Compound; Case; Functional; Remark; Molecular ΔE_ads (negative for binding) [eV]
a-Si3N4 with 4.3 NH2/nm² and 4.3 NH/nm²; "(cyclopentadienyl)tris(dimethylamido)hafnium adsorbed on a full inhibitor layer of trichloro(propyl)silane (bound by Si(nPr)Cl3 + H* → SiC3H7Cl2* + HCl; 2.6 per nm²), in-plane cell area 1.16 nm²"; ωB97M-V//r2SCAN+rVV10; "not checked against measurements; one patch of a glass that a learned potential made; the slab has a lower form"; -0.95
clean tungsten (110) surface; "HfCl4 adsorbed on a full inhibitor layer of trimethylamine (bound by NMe3 → C3H8N* + ½ H2; 3.4 per nm²), less one molecule per cell,, in-plane cell area 1.48 nm²"; rev-vdW-DF2//r2SCAN+rVV10; not checked against measurements; -0.48
hydroxylated monoclinic ZrO2(-111), with 4.5 bridging OH per nm²; "HfCl4 adsorbed on a full inhibitor layer of butanal (bound by butanal + H* → C4H9O*; 3.0 per nm²), less one molecule per cell,, 1.33 nm² cell"; ωB97M-V//r2SCAN+rVV10; "not checked against measurements; includes a rearrangement of the surface"; -3.28
molybdenum (110) surface with an ordered (2×1) oxygen adlayer in three-fold hollows at half-monolayer coverage; Mo(CO)6 adsorbed, in-plane cell area 1.12 nm²; RPBE//r2SCAN+rVV10; not checked against measurements; 1.55
amorphous TiO2 film surface with an areal OH density of 4.1/nm²; "H2 adsorbed on a full inhibitor layer of trimethoxy(propyl)silane (bound by Si(nPr)(OMe)3 + H* → SiC5H13O2* + CH4O; 2.0 per nm²), in-plane cell area 1.46 nm²"; ωB97M-V//r2SCAN+rVV10; "r2SCAN+rVV10 missed its lab check on layers' densities and losses; one patch of a glass that a learned potential made"; -0.14
disordered RuO2 layer on Ru(0001), with 3.8 OH per nm² (a model of ruthenium's native oxide); MoOF4 adsorbed, in-plane cell area 1.57 nm²; r2SCAN+rVV10; "not checked against measurements; a structure isn't fully relaxed; one patch of a glass that a learned potential made; the reference surface relaxed to a lower form"; -2.18
amorphous Al2O3 with 7.2 OH per nm²; "tricarbonyl(trimethylenemethane)ruthenium adsorbed on a full inhibitor layer of acetic acid (bound by AcOH + OH* → C2H3O2* + H2O; 5.4 per nm²), less one molecule per cell,, 1.11 nm² cell"; optB88-vdW//r2SCAN+rVV10; "not checked against measurements; one patch of a glass that a learned potential made; the reference layer relaxed to a lower form; the slab has a lower form"; -0.77
amorphous Ta2O5 film surface with an areal OH density of 4.7/nm²; bis(dimethylamino)dimethylsilane adsorbed, in-plane cell area 1.27 nm²; optB88-vdW//r2SCAN+rVV10; "not checked against measurements; one patch of a glass that a learned potential made; the slab has a lower form"; -1.51